DFT results

Task: estimate the r²SCAN+rVV10 result for a surface O atom (bonded to Zr, and to Si of the adsorbate; accepting an H bond from O; 0.4 Å above the adsorbate-free surface's top heavy atom) beside the adsorbed product of the step O-H* + SiCl4 → O-SiCl3* + HCl on hydroxyl-covered monoclinic ZrO₂(1̄11) with a bridging OH density of 4.5 × 10¹⁴ cm⁻² (surface coverage 0.75 nm⁻²) (remark: the product may have lower forms).
Answer: bond length O-Zr 2.15 Å, bond length O-Si (to the adsorbate) 1.57 Å and hydrogen-bond length from H to its acceptor (accepted from O) 2.08 Å